Simulation summary

Zr2Ti2B3 [C2/m, No. 12]
functional: PET-OMat-S (machine-learned potential)
lowest optical phonon at the zone centre (negative if imaginary): 146.5 cm⁻¹

Mg3Pd4Cd2 [P-3m1]
functional: MACE-MPA-0 (machine-learned potential)
lowest optical phonon at the zone centre (negative if imaginary): 47.41 cm⁻¹